r2SCAN gives the (100) face of Pd₃Bi (Pmma) (remark: on the first side of (100), next to Pd) an energy barrier for H₂S dissociation from the molecularly adsorbed state (r²SCAN) of 0.06 eV, an E_ads(dissociated H₂S, adjacent fragments, r2SCAN) of -1.21 eV and a TS energy for H₂S bond scission calculated with the r2SCAN meta-GGA of -0.459 eV. r2SCAN gives the (001) face of CrPt₂ (I4/mmm) (remark: on (001), next to Pt) an energy barrier for H₂S dissociation from the molecularly adsorbed state (r²SCAN) of 0.24 eV and an E_ads(dissociated H₂S, adjacent fragments, r2SCAN) of -1.12 eV. r2SCAN predicts that the (100) face of Pd₃Sb (Pmma) (remark: on the second side of (100), next to Pd) has an energy barrier for H₂S dissociation from the molecularly adsorbed state (r²SCAN) of 0.27 eV, a TS energy for H₂S bond scission calculated with the r2SCAN meta-GGA of -0.393 eV and an E_ads(dissociated H₂S, adjacent fragments, r2SCAN) of -0.97 eV. r2SCAN gives the (0001) face of Fe₇Pt₆ (R-3m) (remark: on the Pt side of (0001), S nearest to Fe, H to Pt) an energy barrier for H₂S dissociation from the molecularly adsorbed state (r²SCAN) of 0.05 eV and a TS energy for H₂S bond scission calculated with the r2SCAN meta-GGA of -0.545 eV. r2SCAN gives the (11-20) surface of PdPtBi2 (P-3m1) (remark: on (11−20), S next to Pd, H to Pd and Pt) an energy barrier for H₂S dissociation from the molecularly adsorbed state (r²SCAN) of 0.29 eV and a TS energy for H₂S bond scission calculated with the r2SCAN meta-GGA of -0.041 eV. r2SCAN predicts that the (101) face of LuPd₂Ge (Pnma) (remark: on (101), S next to Lu, H to Pd) has an energy barrier for H₂S dissociation from the molecularly adsorbed state (r²SCAN) of 0.02 eV and a TS energy for H₂S bond scission calculated with the r2SCAN meta-GGA of -0.902 eV. r2SCAN predicts that the (112) surface of Ta2Ni3Ru3 (Pmmm) (remark: on (112), S next to Ru and Ta, H to Ta) has an energy barrier for H₂S dissociation from the molecularly adsorbed state (r²SCAN) of 0.64 eV and a TS energy for H₂S bond scission calculated with the r2SCAN meta-GGA of -0.767 eV. r2SCAN predicts that the (101) face of potarite (PdHg) (P4/mmm) (remark: on (101), next to Pd) has an energy barrier for H₂S dissociation from the molecularly adsorbed state (r²SCAN) of 0.45 eV, a r2SCAN H₂S(g) dissociative chemisorption barrier of 0.09 eV, an E_ads(dissociated H₂S, adjacent fragments, r2SCAN) of -0.55 eV and a TS energy for H₂S bond scission calculated with the r2SCAN meta-GGA of 0.093 eV.